Simulation summary

According to the study of adsorption in HSE06+D4 (starting from r2SCAN+rVV10's structures), the (110) face of thallium indium phosphide (TlIn₇P₈) in F4̄3m has a ΔE_S* (HSE06+D4) of -0.35 eV.

According to the study of adsorption in HSE06+D4 (starting from r2SCAN's structures), the (111) face of auricupride (Cu₃Au) has a ΔE_S* (HSE06+D4) of -1.33 eV.